Simulation summary

HSE06 run on AlB2-type magnesium diboride [P6/mmm, #191], Re atom occupying a Mg lattice site (Re_Mg), 1 in every 24 substituted finished: substitution energy = -0.96 eV
LDA run on CaLa3Se4 [Cmmm, #65], P atom occupying a Se lattice site (P_Se) (next to 2 Ca and 4 La), 1 in every 16 substituted (remark: doubtful: it includes the strain energy of another functional's geometry) finished: substitution energy = 0.71 eV